DFT results

HSE06 predicts that RbLi5Bi2 (P3m1) has a density of 4.091 g/cm³, a mean distance to the nearest neighbour of 2.855 Å, a lattice constant a of 4.834 Å, a lattice constant c of 10.79 Å and a mean distance from the Rb site to its 11 nearest neighbours of 3.894 Å.
r2SCAN gives Lu2S2Te (#164) a density of 7.150 g/cm³, a mean distance to the nearest neighbour of 2.753 Å, a lattice constant a of 4.370 Å, a lattice constant c of 7.606 Å and a mean distance from the Lu site to its 4 nearest neighbours of 2.666 Å.
PBEsol predicts that InGeP (#8) has a density of 6.120 g/cm³, a mean distance to the nearest neighbour of 2.707 Å, a lattice constant a of 4.710 Å, a lattice constant b of 4.709 Å, a lattice constant c of 5.758 Å and a β of the conventional cell of 111.9 °.
HSE06 gives RaSrBiAsO6 (#146) a density of 8.071 g/cm³, a mean distance to the nearest neighbour of 2.077 Å, a lattice constant a of 5.894 Å, a lattice constant c of 14.23 Å and a mean distance from the Ra site to its 9 nearest neighbours of 2.894 Å.
r2SCAN gives intermetallic Sc2NiBi (#38) a density of 7.040 g/cm³, a mean distance to the nearest neighbour of 2.654 Å, a lattice constant a of 3.999 Å, a lattice constant b of 3.942 Å, a lattice constant c of 10.70 Å and a mean distance from the Bi site to its 9 nearest neighbours of 2.939 Å.
HSE06 gives ordered Cs0.5Rb0.5CN (#25) a density of 2.526 g/cm³, a mean distance to the nearest neighbour of 1.822 Å, a mean distance from Rb to its 8 nearest neighbours of 3.330 Å and a mean distance from Cs to its 8 nearest neighbours of 3.329 Å.
r2SCAN+rVV10 gives W2STe2Se (Cm) a density of 9.043 g/cm³, a mean distance to the nearest neighbour of 2.558 Å, a lattice constant a of 27.90 Å, a lattice constant b of 3.379 Å, a lattice constant c of 5.844 Å and a β of the conventional cell of 101.9 °.
HSE06 predicts that chalcopyrite AgInS2 (#122) has a density of 4.797 g/cm³, a mean distance to the nearest neighbour of 2.502 Å, a lattice constant a of 5.915 Å, a lattice constant c of 11.35 Å and a mean distance from Ag to its 4 nearest neighbours of 2.581 Å. Measurements on AgInS2 (I-42d) find a density of 5 g/cm³ (chalcopyrite, X-ray) and a = 5.82 Å (chalcopyrite, 300 K).
rVV10 predicts that La2CCl2 (#164) has a density of 4.563 g/cm³, a mean distance to the nearest neighbour of 2.830 Å, a lattice constant a of 4.038 Å, a lattice constant c of 9.294 Å and a mean distance from the La site to its 6 nearest neighbours of 2.848 Å.
r2SCAN predicts that rock-salt CdSe (-1% equibiaxial strain in (001)) has a density of 7.002 g/cm³, a mean distance to the nearest neighbour of 2.814 Å, a shortest distance from Se to its first shell of neighbours of 2.814 Å, a longest distance from Se to its first shell of neighbours of 2.865 Å and a strain normal to the (001) plane of 0.792 %. In experiments on unstrained CdSe (cadmoselite, wurtzite type, P63mc), the density is 5.66 g/cm³ (X-ray density).
r2SCAN gives sodium iridium sulfide (NaIrS2) (#160) a density of 6.388 g/cm³, a mean distance to the nearest neighbour of 2.523 Å, a lattice constant a of 3.634 Å, a lattice constant c of 19.05 Å and a mean distance from the Na site to its 16 nearest neighbours of 3.361 Å.
r2SCAN predicts that potassium tantalum oxide (K7TaO6) (#146) has a density of 3.672 g/cm³, a mean distance to the nearest neighbour of 2.291 Å, a lattice constant a of 7.187 Å, a lattice constant c of 16.70 Å and a mean distance from the K site to its first shell of neighbours of 2.661 Å.
r2SCAN predicts that Zr3In2Si (P4/mmm) has a density of 7.167 g/cm³, a mean distance to the nearest neighbour of 2.974 Å, a lattice constant a of 3.091 Å, a lattice constant c of 12.89 Å and a mean distance from the Si site to its 12 nearest neighbours of 2.934 Å.
r2SCAN gives ordered Rb0.5K0.5TlAu2Te2 (#12) a density of 8.050 g/cm³, a mean distance to the nearest neighbour of 3.016 Å, a lattice constant a of 21.27 Å, a lattice constant b of 4.718 Å, a lattice constant c of 8.145 Å and a β of the conventional cell of 112.4 °.
r2SCAN+D3(BJ) predicts that titanium telluride (TiTe3) (#11) has a density of 6.622 g/cm³, a mean distance to the nearest neighbour of 2.815 Å, a lattice constant a of 5.869 Å, a lattice constant b of 3.732 Å, a lattice constant c of 9.961 Å and a β of the conventional cell of 98.12 °.
r2SCAN predicts that ordered Cd0.5Zn0.5PbAs2 (#82) has a density of 6.545 g/cm³, a mean distance to the nearest neighbour of 2.559 Å, a lattice constant a of 6.074 Å, a lattice constant c of 12.27 Å and a mean distance from the As site to its 4 nearest neighbours of 2.643 Å.
r2SCAN gives Mg3ZnS2Te2 (C2) a density of 3.563 g/cm³, a mean distance to the nearest neighbour of 2.480 Å, a lattice constant a of 13.21 Å, a lattice constant b of 6.010 Å, a lattice constant c of 5.979 Å and a β of the conventional cell of 116.1 °.
r2SCAN gives LiBa2AgAs2 (P-6m2) a density of 5.417 g/cm³, a mean distance to the nearest neighbour of 2.938 Å, a lattice constant a of 4.623 Å, a lattice constant c of 8.930 Å and a mean distance from the As site to its 3 nearest neighbours of 2.669 Å.
r2SCAN predicts that Si (Ia-3) (-0.8% biaxial strain in the (001) plane) has a density of 2.577 g/cm³, a mean distance to the nearest neighbour of 2.312 Å, a shortest distance from Si to its first shell of neighbours of 2.312 Å, a longest distance from Si to its first shell of neighbours of 2.387 Å and a strain normal to the (001) plane of 0.319 %. Measurements on Si (Si-III (gamma), cubic, Ia-3) find a density of 2.559 g/cm³ (metastable, after pressure release).
r2SCAN+D3(BJ) gives ordered VI0.25Br1.75 (#156) (remark: not the ground state) a density of 4.635 g/cm³, a mean distance to the nearest neighbour of 2.653 Å, a lattice constant a of 7.670 Å, a lattice constant c of 6.260 Å, a mean distance from I to its 3 nearest neighbours of 2.804 Å and a mean distance from Br to its 3 nearest neighbours of 2.644 Å.
r2SCAN gives calcium tin platinum oxide (Ca2SnPtO6) (#12) a density of 6.837 g/cm³, a mean distance to the nearest neighbour of 2.105 Å, a lattice constant a of 10.16 Å, a lattice constant b of 3.137 Å, a lattice constant c of 7.464 Å and a β of the conventional cell of 90.23 °.
r2SCAN predicts that LiAgCu (Imm2) has a density of 6.971 g/cm³, a mean distance to the nearest neighbour of 2.657 Å, a lattice constant a of 2.721 Å, a lattice constant b of 3.885 Å, a lattice constant c of 8.037 Å and a mean distance from the Li site to its 12 nearest neighbours of 2.718 Å.
r2SCAN gives titanium carbide (Ti3C2) (#164) a density of 4.612 g/cm³, a mean distance to the nearest neighbour of 2.097 Å, a lattice constant a of 3.088 Å, a lattice constant c of 7.308 Å and a mean distance from the Ti site to its first shell of neighbours of 2.136 Å.
r2SCAN gives ordered HfSi1.5Ge2.5 (#160) a density of 5.570 g/cm³, a mean distance to the nearest neighbour of 2.448 Å, a lattice constant a of 3.994 Å, a lattice constant c of 52.09 Å and a mean distance from the Hf site to its 4 nearest neighbours of 2.621 Å.